DFT results

Crystal; System; Functional; Remark; Result
the gas-phase protolysis WOF4 + HCl → WOClF3 + HF; -; CCSD(T)//ωB97X-D3(BJ); the same calculation in ωB97M-V missed its lab check on transition metals' reaction enthalpies; ΔH_rxn at 298 K 24.0 kJ mol⁻¹
gas-phase reaction Y(iPr-fmd)3 + H2O → Y(OH)(iPr-fmd)2 + HiPr-fmd; iPr-fmd: N,N'-diisopropylformamidinato; ωB97M-V; -; "absolute wavenumber of the transition state's imaginary normal mode 798 cm^-1; length of the O-H bond being cleaved at the first-order saddle point 1.159 angstrom; length of the Y-N bond being cleaved at the first-order saddle point 2.945 angstrom; N···H separation in the TS structure for the nascent bond 1.335 angstrom; Y···O separation in the TS structure for the nascent bond 2.307 angstrom"
a single Al adatom on bare cubic TaN(100), distorted; unreacted with the surface; RPBE; "the same calculation in r2SCAN+rVV10 missed its lab check; a soft, vacancy-free slab, unlike the real crystal"; adsorption energy relative to the isolated gas-phase atom (positive = exothermic) 2.62 eV
Si–N bond cleavage by F⁻ in the silicon nitride cluster model Si(NH2)2(OH)-NHSiH3 in aqueous solution; microsolvated by 3 extra waters, 1 mol/L etchant, associative route, not the most favorable path found; LC-ωPBE-D3(BJ)/SMD//B3LYP-D4; "this method missed its lab check; ωB97M-V's Si-N barriers are far below those from measured etch rates"; Gibbs free energy barrier at 25 °C (largest rise from the reactants or any preceding minimum) 79.6 kJ mol⁻¹